Formula; Functional; Remark; Thermochemical threshold E_th(0 K) [eV]
gas-phase dissociative electron attachment e⁻ + GaMe2(OCH2CF3) → GaMe2⁻ + OCH2CF3; ωB97M-V//ωB97X-D3(BJ); not checked against measurements; 3.31
gas-phase dissociative ionization e⁻ + SiMe2(SiH3) → SiMe(SiH3) + CH3⁺ + 2 e⁻; ωB97M-V//ωB97X-D3(BJ); not checked against measurements; 12.48
gas-phase ion-pair formation e⁻ + MoO2Cl2(NHMe2) → MoOCl2(NHMe2)⁺ + O⁻ + e⁻; PBE0-D3(BJ)//ωB97X-D3(BJ); not checked against measurements; 11.19
formation of the SiBrI⁺/F⁻ ion pair in electron collisions with free SiFBrI molecules; B2GP-PLYP-D3(BJ)//ωB97X-D3(BJ); not checked against measurements; 10.17